Task: estimate the r2SCAN result for Nb2FeSi2 (Immm).
Answer: local magnetic moment on Fe 1.90 μ_B

Q: What does r2SCAN give for ZnPtSbO6 (P-31c)?
A: The local magnetic moment on Pt is 0.24 μ_B and the local magnetic moment on O is 0.11 μ_B.

Q: What does r2SCAN+rVV10 give for C26H32N10NiS2 (P-1)?
A: The local magnetic moment on Ni is 1.65 μ_B.

Q: What does r2SCAN give for Mn2FeCo2IrAl2 (P-4m2)?
A: The local magnetic moment on Mn is 3.18 μ_B, the local magnetic moment on Fe is -1.89 μ_B, the local magnetic moment on Ir is 0.21 μ_B and the local magnetic moment on Al is -0.04 μ_B.

Task: estimate the r2SCAN result for the Sc-Mn-Cu-Al compound ScMnCu4Al2 (P4/mmm).
Answer: local magnetic moment on Sc -0.04 μ_B and local magnetic moment on Mn 3.78 μ_B

Q: What does r2SCAN give for plutonium vanadium oxide (PuVO5) (C2/c)?
A: The local magnetic moment on Pu is 2.68 μ_B and the local magnetic moment on V is 0.03 μ_B.

Q: What does r2SCAN give for Ra2PuO2(PO4)2 (C2/m)?
A: The local magnetic moment on Pu is 1.65 μ_B.

Q: What does r2SCAN+U give for Ba2FeReO6 (I4/mmm)?
A: The local magnetic moment on Fe is 3.46 μ_B and the local magnetic moment on Re is -0.43 μ_B.

Task: estimate the r2SCAN result for CmIr3P (I4mm).
Answer: magnetic moment per Cm site 6.72 μ_B

Q: What does r2SCAN+rVV10 give for actinium plutonium telluride (AcPuTe2) (R-3m)?
A: The local magnetic moment on Pu is 5.39 μ_B and the local magnetic moment on Te is -0.03 μ_B.

Task: estimate the r2SCAN+U+rVV10 result for iron neptunium iodide (FeNpI6) (P-31m).
Answer: local magnetic moment on Np 3.16 μ_B

Q: What does r2SCAN give for the Ti-Ta-Nb compound Ti8Ta2Nb (C2/m)?
A: The local magnetic moment on Ta is 0.05 μ_B and the local magnetic moment on Nb is 0.41 μ_B.

Task: estimate the r2SCAN result for lanthanum iridium palladium arsenide (La2IrPd3As4) (P-4m2).
Answer: local magnetic moment on Ir 0.19 μ_B

Q: What does r2SCAN+U give for copper magnesium vanadium oxide (CuMg30VO32) (P4/mmm)?
A: The local magnetic moment on Cu is -0.24 μ_B and the local magnetic moment on V is 1.76 μ_B.

Q: What does r2SCAN give for the Ba-In-Sn compound Ba5In2Sn (I4/mcm)?
A: The local magnetic moment on In is 0.06 μ_B.

Q: What does r2SCAN give for the Mn-Co compound MnCo (Imma)?
A: The local magnetic moment on Mn is 3.51 μ_B and the local magnetic moment on Co is 1.85 μ_B.